Simulation summary

## Ta3SnTe6 in P63/mcm
MACE-MPA-0 (machine-learned potential) results
polycrystalline shear modulus in the Voigt-Reuss-Hill approximation: 21.62 GPa
E_VRH: 53.58 GPa
c11: 84.47 GPa
c12: 18.10 GPa
c13: 20.67 GPa
c33: 38.91 GPa

## YPtCu4 intermetallic in F-43m
PET-OMat-S (machine-learned potential) results
polycrystalline shear modulus in the Voigt-Reuss-Hill approximation: 40.39 GPa
E_VRH: 109.5 GPa
c11: 176.5 GPa
c12: 100.8 GPa
c44: 42.18 GPa